Formula & Symmetry & System & Theory & Remark & ¹⁴N quadrupole coupling constant e²qQ/h [MHz] & Spin density integrated over the atom's Voronoi cell [electrons] \\
\hline
BN & F-43m & Be on B's site next to interstitial H, charge -1, spin 1/2, about C3v symmetry, nucleus: N with 4 B at 1.56 to 1.58 Å, 3.09 Å from the atom with the most spin, mean of 3 alike & r2SCAN on HSE06 geometries & this charge is never the stable one & -0.06 & 0.004 \\